First-principles data

Crystal & Space group & Case & Method & ¹⁴N isotropic hyperfine coupling constant [MHz] & Dipolar hyperfine coupling T of ¹⁴N (A∥ = A$_{iso}$ + 2T) [MHz] & ¹⁴N NQCC [MHz] & net unpaired spin inside the atomic Voronoi polyhedron [electrons] \\
\hline
wurtzite GaN & - & defect pair of a substitutional P impurity at the N site and a substitutional Mg impurity at the Ga site, charge 0, spin 1/2, about C3v symmetry, nucleus: N with 4 Ga at 1.95 to 1.96 Å, 3.26 Å from the atom with the most spin, mean of 3 alike & PBEsol on HSE06 geometries & 3.93 & 2.48 & 0.37 & 0.048 \\
wurtzite AlN & - & defect pair of a substitutional Mg impurity at the Al site and a substitutional Ga impurity at the Al site, charge 0, spin 1/2, about Cs symmetry, nucleus: N with 2 Al at 1.90 Å, 1 Ga at 1.96 Å and 1 Mg at 2.24 Å, with the most spin & DD-PBE0 on HSE06 geometries & 17.3 & 31.2 & 4.87 & 0.658 \\
BN & F-43m & defect pair of H at an interstitial site and a vacant B site, charge 0, spin 1, about C3v symmetry, nucleus: N with 1 H at 1.02 Å and 3 B at 1.55 Å, 2.76 Å from the atom with the most spin & DD-PBE0 on HSE06 geometries & -3.18 & -0.27 & 0.20 & 0.000 \\